{"formula": "Mn3Sn", "sg": "P63/mmc", "xc": "PBEsol", "volume [Å³ per atom]": 13.2}